Calculated properties

Within HSE06 on r2SCAN geometries, an O atom (bonded to 3 In and 1 Ga; 3.57 Å from the defect) at an O vacancy (charge 0; the missing O was bonded to 4 In; nearest metals In at 1.8 Å, In at 1.9 Å, In at 2.4 Å, In at 2.5 Å and Ga at 3.5 Å) in amorphous oxide of In and Ga in the atomic ratio 2:1 (remark: such values missed their lab check; a learned potential made the glass) is found to have a ¹⁷O quadrupole coupling C_Q (eQV_zz/h) of 1.89 MHz. Within HSE06 on r2SCAN geometries, an In atom (bonded to 7 O; to 6 O without the defect; 3.71 Å from the defect) at an O vacancy holding one H (charge -1; as H on metal; the missing O was bonded to 1 Ga and 3 Zn; nearest metals Ga at 1.8 Å, Zn at 1.9 Å, Zn at 2.5 Å, Zn at 2.9 Å and Zn at 3.3 Å) in amorphous indium gallium zinc oxide with an atomic ratio of In:Ga:Zn = 2:1:3 (remark: such values missed their lab check, which had only other elements; a learned potential made the glass; it may ionize in a larger cell; metals trap two of the electrons, and in HSE06 such forms are almost never as stable as charge +1) is found to have a ¹¹⁵In quadrupole coupling C_Q (eQV_zz/h) of 174 MHz. Pt on Zr's site in monoclinic ZrO2 in P21/c (charge -3, spin 1/2, about C1 symmetry, nucleus: O with 4 Zr at 2.10 to 2.30 Å, 4.63 Å from the atom with the most spin) was studied in r2SCAN on HSE06 geometries (remark: this charge is never the stable one; in a test radical the isotropic part was over 25% off the all-electron value), where its ¹⁷O isotropic hyperfine coupling constant equals -5.30 MHz and its electron–nuclear dipolar coupling constant T for ¹⁷O (A∥ = A_iso + 2T) equals -1.33 MHz. (Li, Ti) co-doped layered hexagonal GaN with 8.33% Li and 16.7% Ti on the cation sites, layers held flat (stress-free, Ga36Ti8Li4N48 SQS supercell, one configuration) was studied in r2SCAN+rVV10, where its effective coordination number (ECN) of N equals 4.0 and its average bond length of N equals 1.974 Å.